First-principles data

Task: estimate the HSE06 result for Al-site Mo (MoAl) in AlSb (aluminum antimonide) (remark: a charge may not be stable).
Answer: lowest value of q among the stable charge states -2 e